tetragonal Y₂CoPtB (P4/mmm), -1.5% (110) biaxial strain by GGA-PBEsol (remark: without LO-TO splitting) => highest zone-center phonon 842 cm-1
orthorhombic In₂Al₂NP₃ (Amm2) by HSE => volume 19.9 Å³/atom